r²SCAN gives BiLa6Si2 (space group #71) an average Bader volume per La atom of 29.9 Å3, an average Bader volume per Si atom of 28.8 Å3 and an average Bader volume per Bi atom of 45.4 Å3.
r²SCAN predicts that La2Ir4GaP3 (space group P-4m2) has an average Bader volume per La atom of 19.1 Å3, an average Bader volume per Ir atom of 19.6 Å3, an average Bader volume per Ga atom of 12.0 Å3 and an average Bader volume per P atom of 14.9 Å3.
r²SCAN predicts that RbVOF4 (space group P21/c) has an average Bader volume per Rb atom of 25.7 Å3, an average Bader volume per V atom of 6.3 Å3, an average Bader volume per O atom of 17.8 Å3 and an average Bader volume per F atom of 14.7 Å3.
r2SCAN+rVV10 gives α-HgI2 (space group P42/nmc) an average Bader volume per Hg atom of 28.0 Å3 and an average Bader volume per I atom of 46.3 Å3.
r²SCAN gives O6RhSr2Zn (space group #148) an average Bader volume per Sr atom of 15.7 Å3, an average Bader volume per Zn atom of 8.0 Å3, an average Bader volume per Rh atom of 9.4 Å3 and an average Bader volume per O atom of 12.3 Å3.
r²SCAN predicts that La2PdPt3Sn4 (space group #115) has an average Bader volume per La atom of 23.1 Å3, an average Bader volume per Pd atom of 21.4 Å3, an average Bader volume per Pt atom of 26.2 Å3 and an average Bader volume per Sn atom of 20.3 Å3.
r2SCAN+rVV10 gives C11H11ClN2O3 (space group #2) an average Bader volume per C atom of 8.9 Å3, an average Bader volume per H atom of 6.0 Å3, an average Bader volume per O atom of 13.4 Å3, an average Bader volume per N atom of 14.8 Å3 and an average Bader volume per Cl atom of 29.8 Å3.
r²SCAN gives Ga8Ni4Y (space group #139) an average Bader volume per Y atom of 14.8 Å3, an average Bader volume per Ni atom of 13.1 Å3 and an average Bader volume per Ga atom of 14.7 Å3.
r2SCAN+rVV10 predicts that CH3OSCl (space group #14) has an average Bader volume per C atom of 11.0 Å3, an average Bader volume per H atom of 5.7 Å3, an average Bader volume per O atom of 17.6 Å3, an average Bader volume per S atom of 14.9 Å3 and an average Bader volume per Cl atom of 30.8 Å3.
r2SCAN+rVV10 gives Br6In5Na (space group #12) an average Bader volume per Na atom of 9.6 Å3, an average Bader volume per In atom of 29.2 Å3 and an average Bader volume per Br atom of 36.8 Å3.
r²SCAN predicts that Fr2TlRhF6 (space group Fm-3m) has an average Bader volume per Fr atom of 37.8 Å3, an average Bader volume per Tl atom of 26.0 Å3, an average Bader volume per Rh atom of 11.9 Å3 and an average Bader volume per F atom of 14.7 Å3.
r2SCAN+rVV10 predicts that Ag3PSe4 (space group #121) has an average Bader volume per Ag atom of 23.3 Å3, an average Bader volume per P atom of 15.6 Å3 and an average Bader volume per Se atom of 28.0 Å3.
r²SCAN predicts that GaLaO6Po (space group #163) has an average Bader volume per La atom of 19.4 Å3, an average Bader volume per Ga atom of 7.0 Å3, an average Bader volume per Po atom of 11.7 Å3 and an average Bader volume per O atom of 14.8 Å3.
r2SCAN+rVV10 gives Br6H2Re (space group #14) an average Bader volume per Re atom of 15.1 Å3, an average Bader volume per H atom of 3.6 Å3 and an average Bader volume per Br atom of 32.9 Å3.
r2SCAN+rVV10 predicts that Cd2ZnSe3 (space group Imm2) has an average Bader volume per Cd atom of 21.8 Å3, an average Bader volume per Zn atom of 14.9 Å3 and an average Bader volume per Se atom of 33.0 Å3.
r²SCAN predicts that LiS8Tl3Zr3 (space group #166) has an average Bader volume per Li atom of 3.7 Å3, an average Bader volume per Tl atom of 29.3 Å3, an average Bader volume per Zr atom of 12.6 Å3 and an average Bader volume per S atom of 28.9 Å3.
r2SCAN+rVV10 predicts that I5In2Tl3 (space group #12) has an average Bader volume per Tl atom of 33.7 Å3, an average Bader volume per In atom of 32.3 Å3 and an average Bader volume per I atom of 50.0 Å3.
r²SCAN gives Cu15Si4-type Ge4Li15 an average Bader volume per Li atom of 4.0 Å3 and an average Bader volume per Ge atom of 60.9 Å3.
r²SCAN gives CaMoO6Se (space group #2) an average Bader volume per Ca atom of 11.9 Å3, an average Bader volume per Mo atom of 9.0 Å3, an average Bader volume per Se atom of 14.1 Å3 and an average Bader volume per O atom of 14.0 Å3.
r²SCAN gives AlAuLaZn2 (space group #44) an average Bader volume per La atom of 22.6 Å3, an average Bader volume per Au atom of 29.4 Å3, an average Bader volume per Zn atom of 18.4 Å3 and an average Bader volume per Al atom of 12.4 Å3.
r²SCAN predicts that In3MgTi2 (space group #123) has an average Bader volume per Mg atom of 7.4 Å3, an average Bader volume per Ti atom of 14.1 Å3 and an average Bader volume per In atom of 28.2 Å3.
r²SCAN gives Mn8Nb3Si (space group #156) an average Bader volume per Nb atom of 15.3 Å3, an average Bader volume per Mn atom of 12.8 Å3 and an average Bader volume per Si atom of 17.2 Å3.
r2SCAN+rVV10 gives Cs2PoO3 (space group P321) an average Bader volume per Cs atom of 35.1 Å3, an average Bader volume per Po atom of 28.0 Å3 and an average Bader volume per O atom of 19.1 Å3.
r2SCAN+rVV10 predicts that C19H18O3 (space group #9) has an average Bader volume per C atom of 10.1 Å3, an average Bader volume per H atom of 6.5 Å3 and an average Bader volume per O atom of 14.2 Å3.